Calculated properties

Calculations on ordered PbHg2Se1.5S1.5 (P1) (+3% (001) biaxial strain) with evGW0@r2SCAN yield a theoretical band gap of 2.16 eV.